First-principles data

When the product complex of the gas-phase reaction Al(CH3CH(CH3)O)(CH3)2 + Si(OCH3)(OSiH3)3 → Al(CH3O)(CH3)2 + Si(OSiH3)3(OCH(CH3)2) (singlet; second reactant: a molecular model of a methoxy group; surface modeled: silica) is calculated with ωB97X-D3(BJ), the entropy at 298 K and 1 bar relative to the separated reactants is -259.4 J/(mol K) and the total Hirshfeld charge on the first reactant's atoms is 0.10 e.
When the encounter complex of NbF5 and (CH3)2NNH2 in the gas-phase protolysis yielding Nb(CH3N(CH3)NH)F4 and HF (in the singlet electronic state) is calculated with ωB97X-D3(BJ), the entropy at 298 K and 1 bar relative to the separated reactants is -182.1 J/(mol K) and the total Hirshfeld charge on the first reactant's atoms is -0.24 e.